DFT results

* FrBiN2 (space group Fd-3m): HSE06 average volume per atom 26.0 Å³/atom
* WPtCu (space group I4mm): PBEsol (ρλ)_ab 9.332 10⁻¹⁶ Ω m², ρ0λ along c 17.12 10⁻¹⁶ Ω m², Poisson's ratio (Voigt–Reuss–Hill average) 0.296, longitudinal wave speed cL in a polycrystal 4.895 km/s, polycrystalline transverse sound velocity 2.634 km/s, Debye temperature from elastic constants 363.9 K
* InGa3As2Sb2 (space group Pm): PBEsol bulk modulus 56 GPa
* Ta2V3Mo (space group R-3m): HSE12s average volume per atom 15.2 Å³/atom
* Lu2Mn3NiGe4 (space group C222): PBEsol electronic density of states near the Fermi level (within about 0.2 eV) 0.584 states/eV per atom, spin polarization near EF 0.69 %, highest spin moment of any atom 2.183 Bohr magnetons
* K2BaPtO4 (space group I-4m2): r²SCAN+D3(BJ)-ATM electronic density of states near the Fermi level (within about 0.2 eV) 1.332 states/eV per atom
* LaZn2Al2 (space group P4/mmm), lattice fixed to that of SrZn2Al2: r2SCAN ρ0λ along c 26.71 10⁻¹⁶ Ω m²
* Sn3Si11 (space group I-4m2): HSE06 theoretical energy gap 0.47 eV
* Al7PAs6 (space group R3m): LDA (remark: doubtful: it includes the strain energy of another functional's geometry) ΔHf -0.48 eV/atom
* Si4CGe3 (space group Amm2): GFN1-xTB (tight binding) frequency of the lowest Γ-point optical mode (negative values denote imaginary frequencies) -67.18 1/cm
* Mo3Sn (space group P4/mmm): r2SCAN bulk modulus 223 GPa
* Nb3TiC2Sn2 (space group P3m1): r2SCAN ΔHf -0.60 eV/atom